| crystal | space group | functional | result |
|---|---|---|---|
| LaRh$_{2}$GeSi | I4mm | r²SCAN | mean Bader basin volume (La) 20.8 Å³; mean Bader basin volume (Rh) 19.0 Å³; mean Bader basin volume (Ge) 17.6 Å³; mean Bader basin volume (Si) 14.5 Å³ |
| CaBe(PO$_{4}$)F | P2$_{1}$/c | r²SCAN | mean Bader basin volume (Ca) 11.8 Å³; mean Bader basin volume (Be) 1.3 Å³; mean Bader basin volume (P) 2.6 Å³; mean Bader basin volume (O) 14.6 Å³; mean Bader basin volume (F) 14.0 Å³ |
| C$_{17}$H$_{20}$F$_{2}$N$_{4}$O$_{3}$S | P1 | r²SCAN+rVV10 | mean Bader basin volume (C) 8.8 Å³; mean Bader basin volume (H) 6.0 Å³; mean Bader basin volume (O) 16.9 Å³; mean Bader basin volume (N) 13.7 Å³; mean Bader basin volume (S) 5.7 Å³; mean Bader basin volume (F) 14.8 Å³ |
| CsLiCoBr$_{4}$ | P2$_{1}$/m | r²SCAN+U+rVV10 | mean Bader basin volume (Cs) 38.9 Å³; mean Bader basin volume (Li) 4.1 Å³; mean Bader basin volume (Co) 13.7 Å³; mean Bader basin volume (Br) 39.5 Å³ |
| Sr$_{4}$Pt$_{3}$Ga | Pmm2 | r²SCAN | mean Bader basin volume (Sr) 20.8 Å³; mean Bader basin volume (Pt) 36.1 Å³; mean Bader basin volume (Ga) 30.5 Å³ |
| Li$_{2}$HgGa$_{2}$Br$_{6}$ | P$\bar{1}$ | r²SCAN+rVV10 | mean Bader basin volume (Li) 4.3 Å³; mean Bader basin volume (Hg) 41.2 Å³; mean Bader basin volume (Ga) 16.9 Å³; mean Bader basin volume (Br) 40.4 Å³ |
| Hf-Al-Bi compound Hf₂AlBi₃ | #115 | r²SCAN | mean Bader basin volume (Hf) 16.9 Å³; mean Bader basin volume (Al) 16.9 Å³; mean Bader basin volume (Bi) 31.3 Å³ |
| PdIn6Bi2 | P-62m | r²SCAN+rVV10 | mean Bader basin volume (Pd) 21.4 Å³; mean Bader basin volume (In) 24.6 Å³; mean Bader basin volume (Bi) 32.7 Å³ |
| V$_{2}$O$_{3}$F | C2 | r²SCAN+U | mean Bader basin volume (V) 7.4 Å³; mean Bader basin volume (O) 12.1 Å³; mean Bader basin volume (F) 11.6 Å³ |
| HfV2Se6 | C2/m | r²SCAN+rVV10 | mean Bader basin volume (Hf) 12.7 Å³; mean Bader basin volume (V) 9.9 Å³; mean Bader basin volume (Se) 28.5 Å³ |
| Ti$_{4}$Zn$_{2}$In$_{5}$ | P2/m | r²SCAN | mean Bader basin volume (Ti) 13.0 Å³; mean Bader basin volume (Zn) 17.4 Å³; mean Bader basin volume (In) 23.6 Å³ |
| ordered Cs$_{0.625}$Rb$_{0.375}$F | R$\bar{3}$m | r²SCAN | mean Bader basin volume (Cs) 35.4 Å³; mean Bader basin volume (Rb) 27.3 Å³; mean Bader basin volume (F) 18.3 Å³ |